Calculated properties

Mg3GaSn4 in Pmmm, ε_biax = -1% in the (001) plane
functional: DFT (PBEsol)
volume per atom: 22.6 A^3/atom

BaMn2NP in Cmcm, at a pressure of 5 GPa
functional: mBEEF
remark: not the ground state; doubtful: the result may owe much to the strain of another method's geometry
highest spin magnetic moment among all atomic sites: 2.296 μ_B